Computed values

* hydrogenated amorphous silicon carbonitride (SiCN:H) with 39% H (modelled as Si36N22C28H54), reaction Si-CH3 + H2 → Si-H + CH4 of one molecule with one Si-CH3 bond, at one 1.87 Å bond picked for a low transition state, with the attacked Si bonded to 2 N and 2 C, and the leaving C to 3 H and 1 Si at angles of 109°, 110° and 114° to the bond: r2SCAN on r2SCAN+rVV10 geometries (remark: barely checked against measurements; the glass is a bond-switching model; other bonds change too; probably about 0.2 eV too low, to judge by coupled cluster on molecules) transition-state energy relative to the gas-phase molecule and pristine glass 2.66 eV, transition-state energy above the molecule's lowest state beside the bond 2.66 eV
* HfO2(-111) (monoclinic, hydroxylated, terminal OH 2.3/nm², bridging OH 2.3/nm²), band of the Hf-Cl stretch of Cl bonded to Hf (mixed with the skeletal bend at Hf bonded to three Cl and three O; skeletal bend at Hf bonded to Cl and six O; one mode per cell) at the reacting site after the step O-H* + HfCl4 → O-HfCl3* + HCl, A_cell = 1.3 nm²: PBEsol (remark: the product may have lower forms) average length of the stretching bonds 2.345 Å
* splitting of surface-bound MoNCl into surface-bound MoN and one chlorine adatom on the (001) face of beta-Mo2N terminated by molybdenum and nitrogen: harmonic transition-state theory on optB88-vdW//rev-vdW-DF2 (remark: the same calculation in rev-vdW-DF2 missed its lab check on barriers; the saddle has no imaginary mode on a rigid slab) log10 of the rate constant of the forward reaction in s⁻¹ at 200 °C 5.1, log10 of the rate constant of the forward reaction in s⁻¹ at 300 °C 6.4, log10 of the rate constant of the forward reaction in s⁻¹ at 400 °C 7.3, log10 of the reverse reaction rate per site in s⁻¹ at unit coverages and 300 °C 11.4
* gas-phase dissociation ZnMe(CH2tBu) → ZnMe + CH2tBu: PBE0-D3(BJ)//ωB97X-D3(BJ) (remark: not checked against measurements) bond strength (BDE, 0 K) 2.88 eV
* cuprite (copper(I) oxide), substitutional chlorine impurity at the oxygen site, most favourable atomic arrangement for each defect charge: DD-r2SCAN (remark: not checked against measurements) lowest principal elastic dipole moment at charge +1 and EF = Ev (positive sign: defect expands the lattice) 14.7 eV, P2 (principal elastic dipole components ordered P1 ≤ P2 ≤ P3, positive = expansive), q = +1, EF = E_VBM 14.8 eV, maximum eigenvalue of the elastic dipole tensor Pij for q = +1 and EF = E_VBM (positive = expansive) 14.8 eV
* bare W(110) versus amorphous Si3N4 with 4.3 NH2 and 4.3 NH per nm², initial uptake of WCl5 after the inhibitor (dimethylamino)trimethylsilane (100 Pa; a full layer wherever it stays), precursor at 10 Pa: transition-state theory on rev-vdW-DF2//r2SCAN+rVV10 (no better than guessing on published processes) (remark: this method missed its lab check on sticking probabilities; first steps on ideal surfaces, not a film's selectivity; one patch of a glass that a learned potential made; the slab has a lower form; this approach missed its lab check on selectivity; uptake on W(110) may be too high) base-10 logarithm of the uptake rate on W(110) relative to Si3N4 at 250 °C 0.0, base-10 logarithm of the uptake rate on W(110) relative to Si3N4 at 400 °C 0.0, base-10 logarithm of the uptake rate on W(110) relative to Si3N4 at 550 °C 0.0
* gas-phase dissociative ionization e⁻ + AlMe3(OMe2) → AlMe3⁺ + Me2O + 2 e⁻: ωB97M-V//ωB97X-D3(BJ) (remark: not checked against measurements) thermodynamic threshold (T = 0 K) 9.73 eV
* aqueous-phase H⁺ dissociation step from HCO3⁻ to CO3²⁻, ligand, in any protonation state: carbonate: ωB97M-V/C-PCM//B3LYP-D4 with no outer waters and a literature proton hydration energy (remark: the same calculation in ωB97M-V/SMD missed its lab check) pKa (25 °C) 25.2
* BAs (boron arsenide) [F-43m], perfect screw dislocation, Burgers vector 1/2⟨110⟩, line along ⟨110⟩, core structure: glide set, reconstructed with a double period, dipole array with cores 17 Å apart: dielectric-dependent r2SCAN hybrid on r2SCAN geometries (remark: the same calculation in r2SCAN missed its lab check; the lowest core is split in two, so its energy depends on the cell) dislocation core energy difference from the r2SCAN lowest-energy core reconstruction 0.087 eV/Å
* substitutional Ru at the Al site 4.2 Å below the Al/Ni-terminated NiAl(110) surface: BEEF-vdW on rescaled rev-vdW-DF2 geometries (remark: the same calculation in rev-vdW-DF2 missed its lab check on pure metals) substitution energy of Ru for Al relative to bulk Ru and bulk Al 1.99 eV
* noncrystalline SiO2 surface with 4.1 OH per 100 Å², etch step (*O)SiF3 + CH2F2(g) → *OCH2F + SiF4(g) (CH2F2 breaking the last Si-O back bond; once the site has reacted with 2 HF), scission of the 1.60 Å bond at the Si with starting bonds Si-F 1.56, 1.57, 1.57 Å and Si-O 1.60 Å, in-plane cell area 1.45 nm²: r2SCAN+rVV10 (remark: this method missed its lab check on barriers; one patch of a glass that a learned potential made; one site of one small amorphous model; the surface is metastable, as it has a lower form) E_act (adsorbed reactants → TS) 2.04 eV, ETS (relative to separated reactants) 1.66 eV, reverse barrier from the adsorbed products 1.95 eV, max(E_later − E_earlier) over all pairs of states on the reaction pathway, desorption included 2.04 eV
* the reaction MoO2Br2* + BH2* → MoO2Br* + BH2Br* on Mo(321): rev-vdW-DF2 (remark: this method puts whole depositions too far uphill) energy of reaction with all species adsorbed separately 0.90 eV
* amorphous Si3N4 with 4.3 NH2 and 4.3 NH per 100 Å² of surface, HfCl4 adsorbed on a full inhibitor layer of trichloro(propyl)silane (bound by Si(nPr)Cl3 + H* → SiC3H7Cl2* + HCl; 2.6 per nm²), less one molecule per cell,, surface cell area 1.16 nm², p = 10 Pa: transition-state theory on optB88-vdW//r2SCAN+rVV10 (remark: not checked against measurements; one patch of a glass that a learned potential made; the slab has a lower form; with estimated vibrations) log10 of the equilibrium fractional coverage by the intact molecule at 250 °C, ignoring reactions -8.4
* gaseous OsO2, name: osmium dioxide: ωB97M-V//ωB97X-D3(BJ) (remark: not checked against measurements; spin-contaminated) adiabatic ionization energy (AIE) 9.99 eV
* the gas-phase reaction SrMe2 → SrMe + Me: a collision-limit estimate on CCSD(T)//PBE0-D3(BJ) (remark: not checked against measurements) log10(k∞,max/s⁻¹) at 200 °C -5.1, log10(k∞,max/s⁻¹) at 300 °C -1.4, log10(k∞,max/s⁻¹) at 400 °C 1.2
* aluminum-doped HfO2, monoclinic P21/c polymorph, 12.5% cation-site substitution, 3.12% of O sites vacant as compensation, εxx = εyy = -2% referred to the polar phase's (111) plane, this phase's own lowest-energy orientation, one SQS realization, Hf28Al4O62: LDA (remark: not checked against measurements) shortest cell edge in the pseudocubic setting 4.977 Å, middle pseudocubic lattice parameter 5.040 Å, longest pseudocubic lattice constant 5.247 Å
* free pair of neutral beryllium and arsenic atoms, lowest electronic state identified: scalar-relativistic r2SCAN E_HOMO at R = 0.35 Å -2.60 eV, E_HOMO at R = 0.4 Å -2.98 eV, E_HOMO at R = 0.45 Å -4.03 eV, E_HOMO at R = 0.5 Å -5.22 eV, E_HOMO at R = 0.6 Å -6.20 eV, E_HOMO at R = 0.7 Å -6.28 eV
* wurtzite-type Al0.67Sc0.33N with gadolinium substituted on 4.17% of the cation sites, fully relaxed, one Al30Sc16Gd2N48 SQS, uniform switching through the layered hexagonal (P6_3/mmc) structure: r²SCAN (remark: not checked against measurements) transition-state energy for polarization switching, relative to the initial polar state 107.8 meV per formula unit, energy difference between the reversed and initial states at fixed dopant positions 1.9 meV per formula unit
* amorphous InGaZnO4 of low density (5.24 g/cm³), H on metal at an O vacancy holding two H (charge 0): r²SCAN (remark: such values missed their lab check, which had only other elements; a learned potential made the glass; some sites include a lasting rearrangement of the glass) average absolute value of C_Q(²H) across 16 sites 0.065 MHz, magnitude of the ²H NQCC C_Q, lowest of 16 sites 0.032 MHz, unsigned quadrupolar coupling C_Q of the ²H nucleus, greatest value among 16 sites 0.085 MHz, SD (1σ) of abs(C_Q) for ²H over 16 sites 0.014 MHz
* SiCl3F adsorbed on Si-terminated CoSi2(111): optB88-vdW//rev-vdW-DF2 (remark: the same calculation in rev-vdW-DF2 missed its lab check on binding energies) adsorption Gibbs free energy ΔG_ads(T, p) at T = 200 °C and p = 10 Pa, harmonic approximation 0.71 eV, adsorption Gibbs free energy ΔG_ads(T, p) at T = 300 °C and p = 10 Pa, harmonic approximation 0.95 eV, adsorption Gibbs free energy ΔG_ads(T, p) at T = 400 °C and p = 10 Pa, harmonic approximation 1.19 eV
* (100) surface of Si0.5Ge0.5 in the 2×1 reconstruction with one F at each end of every dimer, etch step (*Ge)(*Si)SiF2 + HF(g) → (*Ge)SiF3 + *SiH (HF breaking the Si-Si back bond; once the site has reacted with 1 F2), at the Si that starts bonded to F at 1.59, F at 1.59, Si at 2.34 and Ge at 2.38 Å, whose 2.34 Å bond breaks, 1.22 nm² cell: r2SCAN+rVV10 (remark: one random arrangement of the alloy) zero-point energy correction to the barrier relative to the adsorbed reactant -0.12 eV, ZPE correction to the transition-state energy relative to the separated reactants -0.04 eV, zero-point contribution to the adsorption energy of the reactant 0.08 eV, ZPE correction to ΔE_rxn (product relative to separated reactants) 0.04 eV
* amorphous-phase La2Si2O7, reaction Si-O + H2O → Si-OH + H-O of one molecule with one Si-O bond, attack at Si with 4 O nearest neighbors, breaking a typical 1.59 Å bond to O, which has 1 Si and 2 La neighbors and bond angles of 95° and 119° with that bond: r2SCAN on r2SCAN+rVV10 geometries (remark: not checked against measurements; a learned potential made the glass; other bonds change too; the search is unsure in glasses with a metal) ΔE(free molecule + empty glass → pre-reaction complex) 0.38 eV
* BH3(ads) → BH2(ads) + H(ads) on the Co(0001) surface: optB88-vdW//rev-vdW-DF2 (remark: not checked against measurements) energy of reaction with all species adsorbed separately 0.06 eV
* O-vacancy defect near the interface between Si4O5N2 and Si(001), at a depth of 2.8 Å in amorphous Si4O5N2 from interface 1, 2-fold coordinated by Si: r²SCAN (remark: one site in one model; one charge is only metastable; includes a wider rearrangement of the stack; not converged with the cell's size; the same calculation in HSE06 missed its lab check) thermodynamic transition level ε(+2/0) relative to the Si valence band maximum -0.85 eV, thermodynamic transition level ε(+1/0) relative to the Si valence band maximum -1.02 eV